hexagonal Na2LiSb (space group No. 194), start: r²SCAN
functional: derived from G0W0 from r2SCAN
distance of the one-shot GW band gap from 2.3 eV: 0.47 eV

rhombohedral Rb3Au3Sb2 (space group No. 166)
functional: derived from G0W0 from r2SCAN
distance of the one-shot GW band gap from 2.3 eV: 0.48 eV

trigonal ordered Ga0.75Al0.25Se (space group No. 156), start: r²SCAN
functional: derived from G0W0 from r2SCAN
distance of the one-shot GW band gap from 2.3 eV: 0.11 eV

rhombohedral ordered GeI1.5Br0.5 (space group No. 166), start: r²SCAN
functional: derived from G0W0 from r2SCAN
distance of the one-shot GW band gap from 2.3 eV: 0.45 eV